DFT results

Pd_6 cluster on the clean GaAs(110) surface, energetically preferred 3D or upright adsorption geometry
functional: r2SCAN+rVV10
remark: an atom lies within the surface
shortest Pd-Pd distance within the cluster: 2.66 Å
shortest distance to a surface As atom: 2.35 Å
net Bader charge on the cluster: -1.40 e
net Hirshfeld spin moment on the cluster: 0.0 μB
adhesion energy against the free cluster frozen in this shape (positive if bound): 15.62 eV